{"compound": "pristine TiN(100)", "system": "reaction [C7H5O2]* + Ru(tmm)(CO)3 → [C7H5O2]Ru(tmm)(CO)2* + CO (Ru(tmm)(CO)3 = tricarbonyl(trimethylenemethane)ruthenium) at a full inhibitor layer of benzoic acid (bound by PhCOOH → C7H5O2* + ½ H2; 5.6 per nm²), 1.78 nm² cell, gas at 10 Pa", "method": "transition-state theory on optB88-vdW//r2SCAN+rVV10", "remark": "not checked against measurements; a structure isn't fully relaxed; from a constrained structure, not a true saddle; its electronic state is in doubt; other bonds change too; the final products' energy is unknown; with estimated vibrations", "log10 of the net rate per site in s⁻¹, ignoring competing reactions (150 °C)": -187.4, "log10 of the net rate per site in s⁻¹, ignoring competing reactions (250 °C)": -152.1, "log10 of the net rate per site in s⁻¹, ignoring competing reactions (350 °C)": -128.0}